DFT results

compound, space group, system, functional, remark, result
RbCuZnS2, "Cmme, orthorhombic", -, r2SCANh, -, calculated band gap 3.22 eV
Bi2Si3O9, "P63/m, hexagonal", "Sr on the Bi site, 1 in 4", DFT-PBEsol, -, substitution energy -2.31 eV
Mg2NiBr6, "C2/m, monoclinic", "isolated sheet, 2 layers", LDA (VWN), -, largest spin moment on one atom 1.358 μB
Cu7In6 (10-11), "R-3m, rhombohedral", 4.4 Å film, HSEsol, doubtful: it includes the strain energy of another functional's geometry, surface energy 0.95 J/m²
Zr12AlGaO2, R-3, -, DFT (LDA), -, density of states within about 0.4 eV of the Fermi level 0.934 states/eV per atom
NbFeIr2, "P4/mmm, tetragonal", "Ta on the Nb site, 1 in 8", DFT-r2SCAN, -, density of states within about 0.4 eV of the Fermi level 0.671 states/eV per atom; spin polarisation near the Fermi level -7.99 %; net spin moment of the cell 15.53 μB; largest spin moment on one atom 2.428 μB
TiTaNiAu, "P4mm, tetragonal", -, DFT (LDA), doubtful: it includes the strain energy of another functional's geometry, formation energy -0.35 eV per atom
LaRhPdIn2, P4/nmm, "(100) surface, 4.5 Å film", DFT-r2SCAN, -, mean distance to the nearest neighbour 2.649 Å; distance between the film's outermost nuclei 3.192 Å; shortest distance between two atoms 2.646 Å